| Formula | System | Method | Remark | d_min(Hf–O) [Å] | Maximum Hf–O bond length [Å] | Bond length between surface Hf and adsorbate F [Å] |
|---|---|---|---|---|---|---|
| aminated monoclinic HfO2(001) with 3.8 × 10¹⁴ cm⁻² bridging NH2 and 3.8 × 10¹⁴ cm⁻² bridging OH | surface Hf atom (bonded to 6 O, and to F of the adsorbate; 1.6 Å below the adsorbate-free surface's top heavy atom) beside reacted F2 (split into F (on N) and F (on Hf)), θ = 0.95 nm⁻² | r2SCAN+rVV10 | the surface is metastable, as it has a lower form; other products may be lower | 2.01 | 2.25 | 2.16 |